First-principles data

| compound | system | functional | remark | result |
|---|---|---|---|---|
| Fe_Ga with added H near the a-SiO2/a-InGaZnO4 interface | 2.6 Å deep in a-InGaZnO4, measured from interface 1 | r²SCAN | one site in one model; the glass itself may hold the carrier; includes a wider rearrangement of the stack; not checked against measurements | +3/+1 CTL referenced to the VBM of amorphous InGaZnO4 0.24 eV |
| N on O's site near the interface of amorphous Al2O3 on amorphous InGaZnO4 | 0.4 Å into the amorphous Al2O3 from interface 2, at a site bonded to 2 Al + 2 In | r²SCAN | one site in one model; the glass itself may hold the carrier; includes a wider rearrangement of the stack; the same calculation in HSE06 missed its lab check | +2/-1 CTL referenced to the VBM of amorphous InGaZnO4 1.02 eV |